Computed values

TaBS (R-3m), on the lattice of TaBSe by r²SCAN+D3(BJ) → mean nearest-neighbor separation 2.255 Å, avg. NN distance at the S site (3 neighbors) 2.469 Å